First-principles data

ZrTiCuAu3 (space group Imm2) by GGA-PBEsol -> net moment 0.11 μB/atom
orthorhombic TiWB2 (space group Amm2, no. 38), W(Ti)^0 center, supercell of 28 atoms by r²SCAN -> density of states within about 0.4 eV of the Fermi level 0.260 states/eV per atom
orthorhombic CaMn2NP (space group Cmcm, no. 63) by GGA-PBEsol -> energy of formation -0.92 eV/atom
tetragonal PtRh4 (space group I4/m, no. 87) by HSE -> density of states within about 0.4 eV of the Fermi level 0.981 states/eV per atom
Si2CN4 (space group Aea2), Ni substituting for Si, 12.5% Ni by GGA-PBEsol -> net spin moment of the cell 3.981 μB, largest spin moment on one atom 1.714 μB
orthorhombic Mo3GeSi5 (space group Imm2, no. 44), (010)-oriented surface, 9.6 Å thick film by HSE -> work function 4.71 eV
monoclinic CdHg2Se3 (space group Cc, no. 9) by GGA-PBEsol -> bulk modulus 52 GPa
cubic NbPdCu4 (space group F-43m, no. 216), Va(Nb)^0 center, supercell of 24 atoms by HSE -> density of states within about 0.4 eV of the Fermi level 0.316 states/eV per atom